When a Vac_Zn^{0} center (site 4 of 4) in MgZn7O8 (space group C2) (32-site supercell) is calculated with DFT (LDA), the M_tot per cell is 0.000 μ_B and the largest atomic spin magnetic moment is 0.000 μ_B.
When CoCu3Al6 (space group P3m1) is calculated with WC, the electronic DOS in a window of about ±0.2 eV centered on the Fermi energy is 0.191 states/eV per atom.